an optimally tuned hybrid (PBE-based) run on Mg2Cd3TeS4 in I-4m2, tetragonal finished: optimally tuned α_SR = 35.0 %, spatial spread of the Wannier orbital on which the hybrid functional is tuned = 3.41 Å²